Computed values

Task: estimate the r²SCAN+rVV10 result for a parallel bilayer of BN in Ab Ab stacking (with +1% biaxial strain applied, stacking notation starts at the bottom, capitals mark anions) (remark: not checked against measurements).
Answer: energy relative to Ab Bc stacking 29.32 meV per unit cell and vertical distance between the nearest atomic planes of adjacent layers 3.589 Å